First-principles data

B4TeO8 (C2/c) | HSE | ion-clamped dielectric constant 3.62 | refractive index 1.90 | optical birefringence 0.154 | sub-gap reflectivity R 0.097 | electronic polarizability αe 12.5 Å³ per formula unit
paraelectric antimony sulphoiodide | HSE | ion-clamped dielectric constant 8.68 | refractive index 2.95 | optical birefringence 0.933 | sub-gap reflectivity R 0.243 | electronic polarizability αe 15.5 Å³ per formula unit [lab value: SbSI (phase not stated): electronic permittivity 10 (along c, 295 K), refractive index 3.8 (greatest principal value)]
Ag2MnGeSe4 (Pmn21) | r2SCAN+rVV10 and PBEsol+U | ion-clamped dielectric constant 9.30 | ionic permittivity 2.17 | refractive index 3.05 | optical birefringence 0.055 | sub-gap reflectivity R 0.256 | electronic polarizability αe 35.1 Å³ per formula unit
silicon(IV) oxide (C2/m) | r²SCAN (remark: has imaginary modes) | ion-clamped dielectric constant 1.87 | ionic permittivity 1.29 | refractive index 1.37 | optical birefringence 0.019 | sub-gap reflectivity R 0.024 | electronic polarizability αe 3.03 Å³ per formula unit [lab value: SiO2 (quartz, P3121): refractive index 1.55 (visible range), size of the birefringence 0.009 (approximate value); SiO2 (α-quartz, P3121): electronic permittivity 2.4]
BaSr2Mn2Si4O14 (C2) | HSE | ion-clamped dielectric constant 3.17 | refractive index 1.78 | optical birefringence 0.091 | sub-gap reflectivity R 0.079 | electronic polarizability αe 29.5 Å³ per formula unit [lab value: refractive index 1.814 (taikanite, at 589 nm, greatest principal value)]
ZnNiAlO4 (C2/c) | HSE | ion-clamped dielectric constant 4.56 | refractive index 2.14 | optical birefringence 0.223 | sub-gap reflectivity R 0.131 | electronic polarizability αe 8.72 Å³ per formula unit
Y2IrO6 (P2_1/c) | r2SCAN and HSE06 | ion-clamped dielectric constant 5.13 | ionic permittivity 10.9 | refractive index 2.26 | optical birefringence 0.068 | sub-gap reflectivity R 0.150 | electronic polarizability αe 16.2 Å³ per formula unit
TlSmMo2O8 (P4/nnc) | r²SCAN | ion-clamped dielectric constant 4.02 | ionic permittivity 10.4 | refractive index 2.00 | optical birefringence 0.016 | sub-gap reflectivity R 0.112 | electronic polarizability αe 22.2 Å³ per formula unit
Sc2(SO3)3 (P6_3/m) | HSE | ion-clamped dielectric constant 2.79 | refractive index 1.67 | optical birefringence 0.076 | sub-gap reflectivity R 0.063 | electronic polarizability αe 19.1 Å³ per formula unit
weberite-type Sm3TaO7 (Cmcm) | HSE | ion-clamped dielectric constant 4.11 | refractive index 2.03 | optical birefringence 0.036 | sub-gap reflectivity R 0.115 | electronic polarizability αe 18.7 Å³ per formula unit
BaTaV2O8 (P1) | HSE | ion-clamped dielectric constant 3.85 | refractive index 1.96 | optical birefringence 0.102 | sub-gap reflectivity R 0.106 | electronic polarizability αe 22.8 Å³ per formula unit
CaFe3(CO3)4 (R3) | HSE | ion-clamped dielectric constant 2.99 | refractive index 1.73 | optical birefringence 0.205 | sub-gap reflectivity R 0.071 | electronic polarizability αe 20.2 Å³ per formula unit